Computed values

With HSE06, we obtain for Mg2BeP2 (P3m1) a total magnetic moment per atom of 0.00 μB per atom.